Compound, System, Functional, Remark, Area-specific resistance [fΩ m²], Mean electron reflection probability [%], Landauer conductance per unit cross-sectional area [×10¹⁵ S/m²]
"TiSi2(001)/S/TiSi2(001) sandwich structure (C54 TiSi2, 6.8 S atoms per nm²)", "written from lowest layer to highest, close-packed rows running in the same direction, cell with a shortest and c longest", LAK + Landauer transport, the same calculation in r2SCAN missed its lab check on sharp joins of pure metals; an idealized interface; a lower structure may exist, 2.59, 58.5, 0.2254